DFT results

trigonal La<sub>8</sub>O<sub>26</sub>PbSi<sub>6</sub>Sr in P3
functional: an optimally tuned hybrid (PBE-based, with a spin-orbit correction)
computed excess of the least direct gap over the band gap, by the optimally tuned hybrid: 0.10 eV

CaFe2O4-type O<sub>4</sub>SrY<sub>2</sub> (1 0 0) surface
functional: r2SCAN+rVV10
surface energy: 1.36 J/m²

ZnIn3AsSe4 in P1
functional: HSE06
computed least direct gap: 1.67 eV

monoclinic K<sub>2</sub>O<sub>7</sub>Se<sub>2</sub> in C2/c
functional: r2SCAN+rVV10
depth of the self-trapped hole's level: 2.49 eV
hole self-trapping energy: 0.952 eV

tetragonal Ge<sub>2</sub>O<sub>6</sub>Si in P4<sub>2</sub>/mnm
functional: HSE06
computed band gap: 4.82 eV

KPt2S3 in P-3m1, (0001) surface
functional: band alignment in G0W0 (on r2SCAN's bands)
ionisation energy by G0W0: 4.15 eV
electron affinity by G0W0: 1.91 eV
margin for making hydrogen at pH 7 by G0W0: 2.11 eV
margin for making oxygen at pH 7 by G0W0: -1.11 eV
limiting margin for splitting neutral water by G0W0 at the most stable face: -1.11 eV

cubic MgO<sub>4</sub>Sc<sub>2</sub> in Fd-3m
functional: DD-RSH-CAM
computed band gap: 7.62 eV

Mn9Fe4Ga11 in Cmmm, (120) surface
functional: r²SCAN
surface energy: 1.31 J/m²

MAX-phase CGaMo<sub>2</sub>
functional: revTPSS
density: 8.70 g/cm³
states at Fermi level: 0.55 per eV per atom
expt.: density 8.79 g/cm³ (theoretical density from lattice parameters)

CdAlSbS in R3m
functional: r²SCAN
electronic permittivity by r2SCAN: 7.65

Sc4TlAl in P-6m2, (10-12) surface
functional: PBEsol
surface energy: 1.40 J/m²

Ge4Se3S in Pm
functional: HSE06
net magnetic moment: 0.00 μB per atom

orthorhombic In<sub>9</sub>Mg<sub>2</sub>Sr<sub>3</sub> (1 0 0) surface in Immm
functional: r²SCAN
adsorption energy of whole H2 in r2SCAN: -0.09 eV

monoclinic Ag<sub>3</sub>Mg<sub>9</sub>Sr in C2/m
functional: r²SCAN
net magnetic moment: 0.00 μB per atom

CNSF5 in Pnma
functional: DD-RSH-CAM
computed excess of the least direct gap over the band gap by DD-RSH-CAM: 0.00 eV

orthorhombic Ca<sub>3</sub>Ga<sub>2</sub>Si<sub>2</sub> in Immm
functional: r²SCAN
bulk modulus: 55 GPa